reaction of WO$_{2}$Cl$_{2}$ gas with 3 CH$_{3}$CH(CH$_{3}$)OH gas to form solid tungsten, 3 CH$_{3}$C(CH$_{3}$)O(g), 2 HCl(g) and 2 H$_{2}$O(g) / ωB97M-V with measured sublimation enthalpies (remark: this method missed its lab check) / reaction enthalpy at 298 K: 1.59 eV
the reaction Mo(C6H6)2(g) + 2 SiH3CH3(g) → MoSi2(s) + 7 C2H2(g) + 5 H2(g) / ωB97M-V with measured sublimation enthalpies and rev-vdW-DF2's formation energy of the solid (remark: this method missed its lab check) / reaction enthalpy at 298 K: 12.90 eV